Simulation summary

[rigid-ion Morse (force field)] orthorhombic zinc orthostannate (Zn2SnO4) (space group No. 65): volume = 12 Å³ per atom
[PBEsol] Cu2Sb-type manganese aluminum germanide (space group No. 129), neutral point defect Al_{Ge}, periodic cell with 24 atoms: density of states within about 0.4 eV of the Fermi level = 0.521 states/eV per atom, spin polarisation near the Fermi level = -34.54 %, net spin moment of the cell = 14.65 μB, largest spin moment on one atom = 1.891 μB
[r²SCAN] (001)-oriented tetragonal Sn4Co surface (space group No. 142), t_film = 11.5 Å: theoretical band gap = 0.0 eV
[HISS] (110)-oriented tetragonal La5NS4 surface (space group No. 139), t_film = 5.7 Å: theoretical band gap = 0.0 eV